Calculated properties

α-cristobalite SiO2(101) with 4.9 single silanols per nm², reaction Ge-O-H* + ZrCl4 → Ge-O-ZrCl3* + HCl (next cycle's ligand exchange; following O-H* + GeCl4 → O-GeCl3* + HCl and then O-GeCl3* + H2O → O-GeCl2(OH)* + HCl and then O-GeCl2(OH)* + H2O → O-GeCl(OH)2* + HCl and then O-GeCl(OH)2* + H2O → O-Ge(OH)3* + HCl; the grafted Ge is bonded to one O of the surface), 1.63 nm² cell | transition-state theory on rev-vdW-DF2//r2SCAN+rVV10 (remark: r2SCAN+rVV10 missed its lab check on barriers; a lower path may exist; the products lie above the transition state) | decadic logarithm of the unimolecular rate constant (s⁻¹) for reaction of the adsorbed complex at 100 °C 1.7 | decadic logarithm of the unimolecular rate constant (s⁻¹) for reaction of the adsorbed complex at 200 °C 4.0 | decadic logarithm of the unimolecular rate constant (s⁻¹) for reaction of the adsorbed complex at 300 °C 5.5 | decadic logarithm of the unimolecular rate constant (s⁻¹) for reaction of the adsorbed complex at 400 °C 6.6
AlN, B_Al–Ca_Al center, charge 0, spin 1/2, about Cs symmetry, nucleus: N with 4 Al at 1.87 to 1.89 Å, 2.9 Å from the atom with the most spin, mean of 2 alike | r2SCAN on HSE06 geometries (remark: in a test radical the isotropic part was over 25% off the all-electron value) | a_iso(¹⁴N) 4.68 MHz | dipolar hyperfine coupling T of ¹⁴N (A∥ = A_iso + 2T) 2.80 MHz
monoclinic HfO2 in P21/c, #14, Nb_Hf–H_i center, charge -1, spin 1/2, about C1 symmetry, nucleus: Hf with 7 O at 2.07 to 2.26 Å, 3.5 Å from the atom with the most spin | HSE06 (remark: hardly checked against measurements for such a metal; the isotropic part lacks core polarization) | isotropic hyperfine coupling constant of ¹⁷⁷Hf 7.33 MHz | ¹⁷⁷Hf anisotropic hyperfine parameter b (A∥ = a + 2b) -0.19 MHz
HfZrO4 in Pc, #7, N_O–Sr_Hf center, an ordered alloy, in its lowest form at each charge | HSE06 (remark: the supercell may bias an open shell's anisotropy; not checked against measurements) | sensitivity of the defect formation energy to biaxial tensile strain in the (001) plane, charge state +2, electron chemical potential at the VBM -272 meV/% | slope of defect formation energy vs. tensile strain, uniaxial stress along [100], charge +2, Fermi level at the valence band edge -178 meV/%
5-coordinate surface site on α-AlF3(01-12), ligand transfer F* + GeCl4 → Cl* + GeFCl3, which hands Cl to a top Al atom (originally bonded to 5 F), 1.92 nm² cell | r2SCAN+rVV10 (remark: not checked against measurements) | most strongly bound state energy found, relative to the isolated reactants -1.05 eV
individual Pd atom on the (0001) surface of Hf | PBEsol (remark: the same calculation in r2SCAN+rVV10 missed its lab check on metal adatoms) | energy change on adsorbing an isolated atom on the surface (negative if bound) -5.579 eV
hydroxylated (0001) surface of α-Al2O3 with a bridging OH coverage of 15.3 per nm², ordered monolayer of the aminosilane C10H16F9NSi (O-H* + R-SiMe2(NMe2) → O-SiMe2R* + HNMe2, R = 1H,1H,2H,2H-perfluorohexyl), 2.04 molecules per nm², 2 per cell | optB88-vdW on rev-vdW-DF2 geometries (remark: not checked against measurements) | per-molecule reaction energy ΔEr (from the uncoated surface and gaseous reactant, ΔEr < 0 favorable) -1.06 eV
GaSb (F-43m) with 6.25% of the Ga atoms replaced by Be (1.1×10²¹ cm⁻³), periodic array of neutral dopants, at the undoped r2SCAN+rVV10 lattice, no spin-orbit coupling | HSE06 on r2SCAN geometries (remark: this method missed its lab check) | upward shift of the absorption onset energy 0.740 eV | optical m* for p-type carriers 0.352 m_e | unscreened free-carrier plasma energy 2.08 eV
tetragonal Pt2Si in I4/mmm, #139, substrate-free layer, 0.33 nm thick, parallel to the (101) plane, 3 atomic layers, both faces Pt-terminated and cut 0.82 Å above the next Si layer, 300 K, current along [010], by projection on atomic spheres | r2SCAN | G_layer/G_total (ballistic, layer 1 from the top, Pt) 43.3 % | G_layer/G_total (ballistic, layer 2 from the top, Si) 13.3 %
cubic RuSi in Pm-3m, #221, K diffusing by the vacancy mechanism, on Ru's site, paired with a vacancy of Ru | r2SCAN | Bader charge of K in the lowest-energy configuration 0.47 e | K magnetic moment in the lowest-energy configuration 0 Bohr magnetons | relaxation volume in the lowest-energy state 10.9 Å³ | shortest K-Si distance in the lowest-energy state 2.54 angstrom | shortest K-Ru distance in the lowest-energy state 3.05 angstrom
surface reaction N2H4(ads) → 2 NH2(ads) on Ir(111) with 1.9 EtCp per nm² coadsorbed, 1.61 nm² cell | optB88-vdW//rev-vdW-DF2 (remark: not checked against measurements) | energy of reaction with all species adsorbed separately -0.93 eV
splitting of surface-bound (CH3)2NNH2 into surface-bound CH3N(CH2)NH2 and one hydrogen adatom on rhodium (111) precovered with methylcyclopentadienyl at an areal density of 1.9 nm⁻², 1.57 nm² cell | harmonic transition-state theory on r2SCAN+rVV10//rev-vdW-DF2 (remark: the same calculation in rev-vdW-DF2 missed its lab check on clean surfaces' barriers; the slab's lower magnetic state isn't used; may be too fast, as any rise to the separated fragments isn't counted) | log10(kf/s⁻¹) at 200 °C 6.6 | log10(kf/s⁻¹) at 300 °C 7.7 | log10(kf/s⁻¹) at 400 °C 8.4
4H-SiC in P63mc, N on C's site next to O on C's site, on the hexagonal site of C and the quasi-cubic site of C, net spin 1 μB at charge 0 and 0 μB at charge -1, in a metastable form at charge -1 | HSE06 (remark: one charge is never the lowest (negative U); such energies were too low in their lab check) | vertical absorption energy for exciting an electron from the defect at charge -1 to the conduction band 1.00 eV | vertical luminescence energy for valence-band hole capture, initial defect charge -1 2.14 eV
hexagonal La2O3, Y_La–V_O center, charge 0, on the O site with 6 La at 2.73 Å, atom: Y with 6 O at 2.22 to 2.80 Å, part of the defect | PBEsol ΔSCF on r2SCAN geometries (remark: such values missed their lab check, which had only other elements; less sure, as charge may have moved towards the hole) | Y 3d core-level binding energy shift relative to substitutional Y on the La site in charge state 0 -0.49 eV
a-TiSi2O6, one CH4 molecule, at one cell's bottleneck, in a ring of 1 Ti, 5 Si and 6 O atoms, centred 1.81 Å from the nearest atom of the undisturbed glass, closest contact H to O 2.07 Å, at the transition state | r2SCAN+rVV10 (remark: a learned potential made the glass) | 7th highest guest harmonic frequency in the frozen-host approximation 1380 1/cm | 8th highest guest harmonic frequency in the frozen-host approximation 1370 1/cm | 9th highest guest harmonic frequency in the frozen-host approximation 1330 1/cm | 10th highest guest harmonic frequency in the frozen-host approximation 560 1/cm | 11th highest guest harmonic frequency in the frozen-host approximation 530 1/cm | 12th highest guest harmonic frequency in the frozen-host approximation 480 1/cm
Si diffusion along the Σ9 (114)[1-10] STGB in bcc Mo | r2SCAN (remark: this method missed its lab check) | energy penalty for substitutional occupancy by Si relative to its most stable state there 0.00 eV | energy of substitutional Si paired with an Mo-site vacancy, relative to the lowest-energy Si state there 1.56 eV | Si interstitial(cy) energy relative to the Si ground-state configuration there 1.02 eV
an O vacancy near the interface of SiO2 on Si(001), 5.9 Å into the amorphous SiO2 from interface 1, total charge 0, reaction: Si-Si + HCl → Si-Cl + H-Si | RPBE (remark: one path at one site in one model; may include a change elsewhere in the stack; not checked against measurements) | energy barrier from the initial state to the transition state 2.05 eV | activation energy for the reverse reaction, Ea,r 1.39 eV | reaction energy ΔEr (EFS − EIS) 0.65 eV
wz-ZnS with a cation-site Cd concentration of 16.7%, stress-free, one quasi-random Zn40Cd8S48 cell, uniform polarization reversal through the layered hexagonal structure | r2SCAN+rVV10 (remark: not checked against measurements) | ΔEsw (switching barrier) 318.7 meV per formula unit | ΔE between final and initial polarization states, E_final − E_initial, with dopants kept on their original sites 0.2 meV per formula unit | half of the polarisation reversal 2P_s along the c-axis 62.1 μC cm⁻²
InN(0001)-(2×2)-In_ad, clean surface, neutral S atom on N's site, 1.30 nm² cell | r2SCAN+rVV10 (remark: the polar slab has an unscreened field) | Bader partial charge on sulfur in the 2nd atomic layer -1.10 e | q_Bader(S), fourth atomic layer -1.08 e | QTAIM charge of the S atom in the sixth atomic layer -1.06 e
lone V ad-atom on Ru(0001) | r2SCAN+rVV10 (remark: the program warned about an electronic state) | nearest Ru neighbor distance in the transition-state geometry of the most favorable hop 2.21 angstrom | hTS of the easiest hop (zero at the clean surface's outermost atom) 1.69 angstrom | Bader partial charge at the lowest-barrier hop's transition state 0.83 e | adatom spin moment magnitude (Hirshfeld) at the lowest-barrier hopping saddle point 1.02 Bohr magnetons
amorphous In-Ga-Zn oxide (In:Ga:Zn = 1:3:2), Zn atom (bonded to 5 O; 3.30 Å from the defect) at an O vacancy (charge +2; the missing O was bonded to 2 Ga and 1 Zn; nearest metals Ga at 1.9 Å, Zn at 2.1 Å, Ga at 2.6 Å, Ga at 3.2 Å and Zn at 3.3 Å) | r2SCAN (remark: not checked against measurements; a learned potential made the glass; without the cell's charged background, about 0.2 eV higher per unit of positive charge; with the core hole its sign may differ) | ΔEB(Zn 1s, initial state) with respect to the pristine-film Zn average -0.09 eV | initial-state Zn 1s core-level shift (CLS) from the same atom's binding energy in the pristine structure -0.24 eV
Ge(100)-(2×1) slab fully H-capped at the dimers, one H per dimer atom, etch step (*Ge)2(*GeH)GeCl + Cl(g) → (*Ge)2GeCl2 + *GeH• (Cl• breaking the Ge-Ge dimer bond), 1.28 nm² cell | r2SCAN+rVV10 (remark: its electronic state is in doubt; the etchant has already bound at the start; the saddle may be that of another motion) | ZPVE correction to the energy barrier measured from the first point of the pathway -0.01 eV
reaction [Pd(CH3N5)(OH)(H2O)2]⁺ + CH2N5⁻ ⇌ [Pd(CH2N5)(CH3N5)(OH)(H2O)] + H2O in water, ligand, in any protonation state: 5-aminotetrazolate | r2SCAN-D4/SMD//B3LYP-D4 with 12 explicit outer waters (remark: the same calculation in ωB97M-V/SMD missed its lab check; the method's mean absolute error on like measurements is 2.9 log units) | log10 K_assoc at T = 25 °C 9.4
bare (101) surface of anatase TiO2, ordered monolayer of the thiol C7H8S (R-SH → RS* + H*, R = benzyl, H* on a surface anion), 3.45 molecules per nm², 2 per cell | optB88-vdW on rev-vdW-DF2 geometries (remark: not checked against measurements; protons moved, so the layer isn't quite the equation's product) | per-molecule reaction energy ΔEr (from the uncoated surface and gaseous reactant, ΔEr < 0 favorable) -1.40 eV